Calculated properties

Within LAK on r²SCAN geometries, a Ga atom (bonded to 4 O; 3.57 Å from the defect) at an O vacancy holding two H (charge +2; as one H on metal and a hydroxyl; the missing O was bonded to 2 In and 2 Zn; nearest metals In at 1.9 Å, In at 2.1 Å, Zn at 2.4 Å, Zn at 3.1 Å and Ga at 3.6 Å) in a-InGaZnO$_4$ (low density, 5.53 g/cc) (remark: such values missed their lab check; a learned potential made the glass) is found to have a ⁷¹Ga C_Q of 13.5 MHz.